{"compound": "CH2CHCH on Al-terminated NiAl(100)", "method": "rev-vdW-DF2", "shortest adsorbate-to-substrate C–Al bond distance [Å]": 1.99, "longest C-H bond length in the adsorbate [Å]": 1.11, "intra-adsorbate C–C bond length [Å]": 1.54}